First-principles data

| Crystal | Symmetry | Case | Functional | Remark | Result |
|---|---|---|---|---|---|
| Cl₆CsRbS | No. 216 | vanadium atom occupying a sulfur lattice site, 1/4 substitution | GGA-PBEsol | - | substitution energy -4.6 eV |
| CIY | No. 12 | ultrathin sheet, layer count 1 | PET-MAD-S 1.6 (machine-learned potential) | doubtful: it includes the strain energy of another functional's geometry | formation energy per atom -1.2 eV per atom |
| NbWO₄ (niobium tungsten oxide) | No. 65 | (100) surface, film thickness 3.5 Å | PET-MAD-S 1.6 (machine-learned potential) | - | γ_surf 1.7 J/m2 |
| Hf2ZrS4Te2 | C2/m | - | PBE+D3(BJ) | - | Te–neighbour distance averaged over the 3 closest atoms 2.888 Å |